DFT results

According to PBEsol, rhombohedral H$_{2}$PdSr (R$\bar{3}$m, No. 166) has an E$_{form}$ of -0.48 eV per atom.
At the optPBE-vdW level, rhombohedral C$_{3}$Ge$_{2}$ (R3m, No. 160) shows an E$_{form}$ of 0.69 eV per atom.
At the r²SCAN level, tetragonal Cl$_{2}$F$_{4}$Rb$_{2}$S (I4/m, No. 87) shows an E$_{form}$ of -1.87 eV per atom.
According to MS0, hexagonal CaHgO$_{2}$ (P6$_{3}$/mmc, No. 194) has an E$_{form}$ of -1.91 eV per atom.